{"formula": "GeO2 (amorphous)", "case": "one NH3 molecule, at one cell's bottleneck, in a ring of 9 Ge and 9 O atoms, centred 2.01 Å from the nearest atom of the undisturbed glass, closest contact H to O 2.07 Å, at the transition state", "xc": "r2SCAN+rVV10", "remark": "a learned potential made the glass; a lower path may be missing", "highest harmonic frequency of the guest (host atoms fixed) [cm^-1]": 3560, "harmonic vibrational frequency of the guest's 2nd highest mode with the glass atoms frozen [cm^-1]": 3550, "3rd highest guest harmonic frequency in the frozen-host approximation [cm^-1]": 3440, "4th largest harmonic wavenumber of the guest species with the host immobilized [cm^-1]": 1640, "5th largest harmonic wavenumber of the guest species with the host immobilized [cm^-1]": 1620, "6th largest harmonic wavenumber of the guest species with the host immobilized [cm^-1]": 1190}